Computed values

According to LAK on r²SCAN geometries, an O atom (of a hydroxyl; neighbours In at 2.25 Å (which has 5 O), In at 2.28 Å (6 O), In at 2.36 Å (7 O); H at 1.013 Å; 1.01 Å from the defect) at interstitial H (charge -1; as a hydroxyl; nearest metals In at 2.5 Å, In at 2.5 Å, In at 2.6 Å, In at 2.8 Å and In at 3.2 Å) in amorphous InGaO_x (In/Ga = 3/1) (remark: such values missed their lab check; a learned potential made the glass; metals trap two of the electrons, and in HSE06 such forms are almost never as stable as charge +1; includes a lasting rearrangement of the glass; the sign means little, as η is near 1) has a C_Q(¹⁷O) of -4.00 MHz and an asymmetry ηQ of the quadrupole coupling tensor of 0.75.

According to r²SCAN with semicore states, an O atom (bonded to 2 In and 1 Ga at 1.83 to 2.29 Å) in amorphous 1:1:2 indium-gallium-zinc oxide (quenched, defect-free, sample ID 8) (remark: such values missed their lab check; a learned potential made the glass) has a C_Q(¹⁷O) of 4.78 MHz.

According to HSE06 on r²SCAN geometries, an O atom (bonded to 3 Ga; 3.12 Å from the defect) at interstitial H (charge -1; as H on metal; nearest metals Ga at 1.6 Å, Ga at 2.2 Å, Ga at 2.6 Å, In at 2.8 Å and Ga at 3.1 Å) in amorphous InGaO_x (In/Ga = 1/2) (remark: such values missed their lab check; a learned potential made the glass; usually not the lowest form at this charge) has a C_Q(¹⁷O) of 5.59 MHz.

According to r²SCAN with semicore states, an O atom (bonded to 2 In and 1 Ga at 1.88 to 2.55 Å) in amorphous InGaO_x (In/Ga = 2/1) (quenched, defect-free, sample ID 8) (remark: such values missed their lab check; a learned potential made the glass) has a C_Q(¹⁷O) of -5.07 MHz.

According to r²SCAN, an O atom (bonded to 1 In, 1 Ga and 1 Zn; 3.23 Å from the defect) at interstitial H (charge -1; as H on metal; nearest metals Ga at 1.6 Å, Ga at 1.6 Å, Ga at 2.5 Å, Ga at 3.1 Å and Ga at 3.3 Å) in amorphous 1:4:1 indium-gallium-zinc oxide (remark: such values missed their lab check; a learned potential made the glass; usually not the lowest form at this charge; includes a lasting rearrangement of the glass; the sign means little, as η is near 1) has a C_Q(¹⁷O) of 4.08 MHz and an asymmetry ηQ of the quadrupole coupling tensor of 0.93.

At the r²SCAN with semicore states level, an O atom (bonded to 2 In and 4 Zn at 2.13 to 2.35 Å) in amorphous In-Ga-Zn oxide (In:Ga:Zn = 5:1:6) (defect-free, quenched sample 7) (remark: such values missed their lab check; a learned potential made the glass) shows a C_Q(¹⁷O) of 2.09 MHz.

At the r²SCAN level, an O atom (bonded to 4 In; 3.27 Å from the defect) at an O vacancy (charge 0; the missing O was bonded to 4 In; nearest metals In at 1.9 Å, In at 2.1 Å, In at 2.3 Å, In at 2.8 Å and In at 3.9 Å) in amorphous In2O3 (remark: such values missed their lab check; a learned potential made the glass; the structure isn't a minimum in HSE06; it may ionize in a larger cell) shows a C_Q(¹⁷O) of -2.48 MHz and an asymmetry ηQ of the quadrupole coupling tensor of 0.65.

At the LAK on r²SCAN geometries level, an O atom (bonded to 3 Zn; to 4 Zn without the defect; 2.44 Å from the defect) at an O vacancy (charge 0; the missing O was bonded to 4 Zn; nearest metals Zn at 1.6 Å, Zn at 1.8 Å, Zn at 1.8 Å, Zn at 2.2 Å and Zn at 2.7 Å) in amorphous InZnO_x (In/Zn = 1/5) (remark: such values missed their lab check; a learned potential made the glass; it may ionize in a larger cell; the sign means little, as η is near 1) shows a C_Q(¹⁷O) of -2.77 MHz.